Calculated properties

With HSE06, we obtain for interstitial O near the a-Al2O3/a-InGaZnO4 interface (d = 0.5 Å into a-InGaZnO4 (interface 2), coordination 1 O + 1 Zn for charge +2 and 1 Al + 2 In + 1 Zn for charge -2) (remark: one site in one model; shallow levels aren't counted; includes a wider rearrangement of the stack; its depth differs with its charge) a stable charge with the Fermi level at the VBM of amorphous InGaZnO4 of 2 e and a stable charge with the Fermi level at the CBM of amorphous InGaZnO4 of -2 e.